Calculated properties

According to PET-MAD-S 1.6 (machine-learned potential), SrPd2AsBi (I4mm) has a lowest optical phonon at the zone centre (negative if imaginary) of -42.72 cm⁻¹. According to PET-OMat-S (machine-learned potential), PdFe2 (Fmmm) has a bulk modulus of 150 GPa. At the DFT-PBEsol level, BaPb3 (Pm-3m) shows a density of states within about 0.4 eV of the Fermi level of 0.451 states/eV per atom. At the PET-OMAD-S (machine-learned potential) level, W2MoO9 (Cmmm) (+1.6% biaxial strain in the (001) plane, other dimensions held) shows an energy relative to the unstrained cell of 10.35 meV/atom and a mean in-plane stress, positive in tension of 6.708 GPa.